First-principles data

Crystal; Space group; System; Theory; Remark; Equilibrium activation energy of diffusion by Co vacancies, from its most stable site (Co-rich) [eV]; Equilibrium activation energy of diffusion by Co vacancies, from its most stable site (Si-rich) [eV]
CoSi2; Fm-3m; dissolved Cr, rich limits set by the pure elements or spontaneous vacancies, ignoring other compounds; RPBE on r2SCAN geometries; "the same calculation in r2SCAN missed its lab check; this route is in doubt"; 6.07; 3.59